First-principles data

1. TiSiC2 (space group P3m1), +0.75% biaxial strain in the (0001) plane: PBEsol (remark: doubtful) direction-averaged optical dielectric constant 13.77
2. HfSiO4 (space group Cmmm), at 4.5 GPa: PBE direction-averaged optical dielectric constant 4.181 [expt.: HfSiO4 (phase not stated) at ambient pressure: electronic permittivity = 3.8]